Calculated properties

Ta replacing Al in sapphire (alumina) (charge -3, spin 1/2, about C1 symmetry, nucleus: Al with 4 O at 1.80 to 2.12 Å, 2.67 Å from the atom with the most spin) was studied in HSE (remark: this charge is never the stable one; the isotropic part lacks core polarization), where its isotropic ²⁷Al hyperfine coupling a equals 19.6 MHz and its axial ²⁷Al hyperfine coupling b (A∥ = a + 2b) equals 7.33 MHz.